DFT results

GaAl$_3$As$_4$ (space group P3m1)
functional: DFT-PBEsol
Hill shear modulus: 39.09 GPa
Young's modulus (Voigt–Reuss–Hill average): 99.19 GPa
elastic constant C$_{11}$: 129.3 GPa
elastic constant C$_{12}$: 48.94 GPa
elastic constant C$_{13}$: 34.59 GPa

Mg$_4$CdS$_5$ (space group R3m)
functional: PET-OMAD-S (machine-learned potential)
Hill shear modulus: 16.61 GPa
Young's modulus (Voigt–Reuss–Hill average): 45.42 GPa
elastic constant C$_{11}$: 81.25 GPa
elastic constant C$_{12}$: 49.55 GPa
elastic constant C$_{13}$: 41.80 GPa
elastic constant C$_{33}$: 83.26 GPa